Compound	Theory	Remark	Adatom adsorption energy E_ads (gas-phase atom as zero, negative if bound) [eV]
Al(110) with a single Al adatom	r2SCAN+rVV10	this method missed its lab check on metal adatoms	-3.742
lone osmium adatom on monolayer MoS₂	r2SCAN+rVV10	this method missed its lab check on metal adatoms	-2.911